{"compound": "wurtzite aluminium nitride", "system": "chlorine on the nitrogen site (ClN), charge -1, spin 1/2, about Cs symmetry, nucleus: Al with 4 N at 1.83 to 1.90 Å, 5.22 Å from the atom with the most spin, mean of 4 alike", "method": "HSE06", "remark": "the isotropic part lacks core polarization", "smallest-magnitude principal component of A(²⁷Al) [MHz]": 17.3, "intermediate-magnitude principal value of the ²⁷Al hyperfine tensor [MHz]": 17.7, "largest-magnitude principal value of the ²⁷Al hyperfine tensor [MHz]": 20.3}
{"compound": "sapphire (aluminum(III) oxide)", "system": "tungsten at an interstitial site (W_{i}), charge +1, spin 1/2, about Ci symmetry, nucleus: Al with 6 O at 1.83 to 1.98 Å, 3.69 Å from the atom with the most spin, mean of 2 alike", "method": "HSE06", "remark": "the isotropic part lacks core polarization", "smallest-magnitude principal component of A(²⁷Al) [MHz]": 2.99, "intermediate-magnitude principal value of the ²⁷Al hyperfine tensor [MHz]": 3.04, "largest-magnitude principal value of the ²⁷Al hyperfine tensor [MHz]": 4.68}